{"compound": "4H-silicon carbide", "space_group": "P63mc", "system": "Cu(i) migration, path: the lowest for long-range travel, charge +1", "method": "HSE06 hybrid DFT", "remark": "a rival form or path lies close; not checked against measurements", "minimum eigenvalue of ΔPij = Pij(saddle) − ⟨Pij(ground state)⟩, averaged over orientations, P being the elastic dipole tensor (positive for expansion) [eV]": -3.4, "middle eigenvalue of ΔP = P_saddle − ⟨P_ground state⟩, with ⟨ ⟩ the average over orientations (positive for lattice expansion) [eV]": 5.2, "maximum eigenvalue of the elastic dipole difference P_saddle − ⟨Pgs⟩, with ⟨ ⟩ the average over orientations (positive = expansive) [eV]": 6.5}
{"compound": "monoclinic HfO2", "space_group": "P21/c", "system": "Ar migration by the interstitial mechanism, path: the lowest for long-range travel within one plane, charge 0", "method": "DFT (PBEsol)", "remark": "not checked against measurements", "minimum eigenvalue of ΔPij = Pij(saddle) − ⟨Pij(ground state)⟩, averaged over orientations, P being the elastic dipole tensor (positive for expansion) [eV]": -1.9, "middle eigenvalue of ΔP = P_saddle − ⟨P_ground state⟩, with ⟨ ⟩ the average over orientations (positive for lattice expansion) [eV]": 13.5, "maximum eigenvalue of the elastic dipole difference P_saddle − ⟨Pgs⟩, with ⟨ ⟩ the average over orientations (positive = expansive) [eV]": 25.6}